{"compound": "CaCsSCl", "space_group": "R3m", "system": "on the lattice of CaTlSCl", "method": "r2SCAN+rVV10", "softest optical mode frequency at q = 0 (negative if unstable) [1/cm]": 89.67}
{"compound": "Au6 Se6 Te1", "space_group": "R-3m", "method": "DFT (r2SCAN)", "softest optical mode frequency at q = 0 (negative if unstable) [1/cm]": -39.39}
{"compound": "Hf1 Sn2", "space_group": "Cmcm", "system": "(001)-plane biaxial strain: -2.25%, cell clamped out of plane", "method": "hybrid DFT (HSE06)", "softest optical mode frequency at q = 0 (negative if unstable) [1/cm]": 70.02}
{"compound": "CoAuCu", "space_group": "P3m1", "system": "+3% biaxial strain in the (11-20) plane, other dimensions held", "method": "MACE-MPA-0 (machine-learned potential)", "softest optical mode frequency at q = 0 (negative if unstable) [1/cm]": 56.41}
{"compound": "N2 S1 Ti2", "space_group": "I4/mmm", "system": "in the Hf2N2S lattice", "method": "hybrid DFT (HSE06)", "softest optical mode frequency at q = 0 (negative if unstable) [1/cm]": -226.7}
{"compound": "CaAlGa3O7", "space_group": "P1", "system": "+2% uniaxial strain along [010]", "method": "DFT-PBEsol", "remark": "doubtful: the cell isn't fully relaxed", "softest optical mode frequency at q = 0 (negative if unstable) [1/cm]": 77.98}
{"compound": "Mo2 N1 Zr1", "space_group": "Cmmm", "system": "in the Hf2ZrN lattice", "method": "hybrid DFT (HSE06)", "softest optical mode frequency at q = 0 (negative if unstable) [1/cm]": -32.64}
{"compound": "Al1 As4 Ga5 P2", "space_group": "R3", "system": "ε = +3.6% along [1-100], all other strain components zero", "method": "DFT-PBEsol", "softest optical mode frequency at q = 0 (negative if unstable) [1/cm]": 61.68}
{"compound": "Ni1 Rh1 Sc1 Zn1", "space_group": "F-43m", "method": "hybrid DFT (HSE06)", "softest optical mode frequency at q = 0 (negative if unstable) [1/cm]": 165.6}
{"compound": "Al1 O6 Sc2 Y1", "space_group": "R-3", "method": "DFT (r2SCAN)", "softest optical mode frequency at q = 0 (negative if unstable) [1/cm]": 151.1, "isotropic average of the lattice thermal conductivity tensor at room temperature [W/m-K]": 10.76, "lattice thermal conductivity perpendicular to the c axis at room temperature [W/m-K]": 11.58, "lattice thermal conductivity in the c direction at room temperature [W/m-K]": 9.119, "average lattice thermal conductivity of the isotopically pure crystal at room temperature [W/m-K]": 10.77}
{"compound": "zirconium trisulfide", "space_group": "P2_1/m", "method": "GFN1-xTB (tight binding)", "remark": "doubtful: it relaxed to a cell whose proportions differ from the given one's by over 8%", "softest optical mode frequency at q = 0 (negative if unstable) [1/cm]": 78.37}
{"compound": "antifluorite lithium telluride", "system": "(001)-plane biaxial strain: -1.5%, cell clamped out of plane", "method": "hybrid DFT (HSE06)", "softest optical mode frequency at q = 0 (negative if unstable) [1/cm]": 266.2}